NaAg2PS4 (space group I-42m); HSE06; calculated least direct gap: 1.97 eV
Ba3InSe4Br (space group I4/mcm); HSE06; calculated least direct gap: 3.30 eV
TlTe (space group I4/mcm); HSE06; calculated least direct gap: 0.78 eV
Cs3NiS3 (cesium nickel sulfide) (space group C2/m); r2SCAN; calculated least direct gap: 0.95 eV